We ran r2SCAN+rVV10 on BaSrCdSbP [Cmc21] and found that its effective mass of electrons along the crystallographic c axis is 0.20 m0, its effective electron mass in the a direction is 0.26 m0 and its electron m* (∥ b) is 0.26 m0.
We ran r2SCAN+rVV10 on monoclinic C10H10Br2O2 [Cc] and found that its effective mass of electrons along the crystallographic c axis is 2.1 m0 and its conduction-band effective mass along the bc-plane normal is 31 m0.